* Ti<sub>3</sub>SiC<sub>2</sub> [P6<sub>3</sub>/mmc], Sn diffusion via vacancies, on the Si sublattice, in a pair with one Si vacancy: PBEsol on r2SCAN geometries (remark: not checked against measurements) solute-vacancy binding energy (positive if they attract) 0.02 eV
* Mo3Al [Pm-3n], Ta migration by the vacancy mechanism, on Mo's site, paired with a vacancy of Mo: PBEsol on r2SCAN geometries (remark: not checked against measurements) solute-vacancy binding energy (positive if they attract) 0.18 eV
* RhAl [Pm-3m], W diffusion via vacancies, on the Rh sublattice, in a pair with one Rh vacancy: RPBE on r2SCAN geometries (remark: not checked against measurements) solute-vacancy binding energy (positive if they attract) -0.03 eV
* NbC [Fm-3m], Si migration by the vacancy mechanism, on C's site, paired with a vacancy of C: DFT-r2SCAN (remark: not checked against measurements) solute-vacancy binding energy (positive if they attract) 0.00 eV